Computed values

According to LAK on r2SCAN geometries, an In atom (bonded to 6 O; 3.21 Å from the defect) at interstitial H (charge -1; as a hydroxyl; nearest metals Ga at 2.4 Å, Ga at 2.5 Å, Ga at 2.8 Å, In at 2.9 Å and In at 3.2 Å) in a-InGaO (In:Ga = 1:2) (remark: such values missed their lab check, which had only other elements; a learned potential made the glass; metals trap two of the electrons, and in HSE06 such forms are almost never as stable as charge +1; includes a lasting rearrangement of the glass) has a quadrupole coupling C_Q of ¹¹⁵In of 240 MHz.